When RbAcS2 in R-3m is calculated with hybrid DFT (HSE06), the calculated band gap is 3.75 eV.

When AsCa2Te4Tl in Cm is calculated with r2SCAN, of the electrons alone, at long wavelengths, the refractive index is 3.677 and the birefringence is 0.514.

When InIr2Sc in P4/mmm is calculated with DFT (PBEsol), the density is 13.83 g/cm³ and the states at Fermi level is 0.34 per eV per atom.

We ran DFT (r2SCAN) on NaBaLuF6 in P312 and found that its volume is 17.9 Å³ per atom.

When Bi2BrI in C2/m is calculated with r2SCAN+D4, the holes' least distance to the next band, among the states near their edge is 0.31 eV, the hole mass in the lightest direction is 0.40 mₑ, the hole mass in the heaviest direction is 4.43 mₑ, the holes' distance to the next band at their edge is 0.41 eV and the limited density-of-states mass of the electrons is 0.33 mₑ.

When F4O5Tc2 in P-1 is calculated with hybrid DFT (HSE06), the calculated band gap is 3.40 eV.

We ran r2SCAN+rVV10 on Tl4V2O6(OH)2·H2O in C2 and found that its formation energy is -1.57 eV per atom.

When Bi2BrCl5 in C2 is calculated with r2SCAN+rVV10, the magnetic moment is 0.00 μB per atom.